PBEsol predicts that the band of the bend of OH bonded to Hf and Si (one mode per cell) at the reacting site after the step O-HfCl3* + HCOOH → O-HfCl2(O2CH)* + HCl (earlier: HfCl4 binds at O-H and loses Cl as HCl) on hydroxylated (101) face of α-cristobalite SiO2 with 4.9 OH nm⁻² present as single silanols (cell area 1.6 nm²) (remark: not checked against measurements; another conformer than in r2SCAN+rVV10; the product may have lower forms) has an infrared intensity (per cell, field normal to the surface) of 100 km/mol.